First-principles data

r2SCAN meta-GGA predicts that an O atom (bonded to 1 In, 1 Ga and 1 Zn; 3.23 Å from the defect) at interstitial H (charge +1; as a hydroxyl; nearest metals Ga at 2.5 Å, Zn at 2.5 Å, Zn at 2.7 Å, Ga at 2.8 Å and Ga at 3.0 Å) in amorphous InGaZnO4 (remark: such values missed their lab check; a learned potential made the glass; includes a lasting rearrangement of the glass) has a ¹⁷O QCC (C_Q) of -3.29 MHz and a η$_Q$ of 0.70.